r²SCAN predicts that a 2D form of ZrSe₃ has a density of states within about 0.4 eV of the Fermi level of 0.023 states/eV per atom. DD-r2SCANH gives neutral V_Ba in cubic double perovskite Ba₂LuBiO₆ (30-atom cell) a net spin moment of the cell of 2 μB. BEEF-vdW predicts that Lu_Sc (next to 6 Ag, 2 Bi and 6 Sc) in Sc₆Ag₅Bi in C2/m, monoclinic (1 in 12) has a density of states within about 0.4 eV of the Fermi level of 1.066 states/eV per atom. SCAN+rVV10 gives neutral Ge_Si (next to 1 Ge and 3 Si) in ordered Ge₀.₂₅Si₀.₇₅ in Pmm2, orthorhombic (32-atom cell) a computed widest gap near the Fermi level of 0.382 eV and a computed gap between filled and empty levels of 0.382 eV.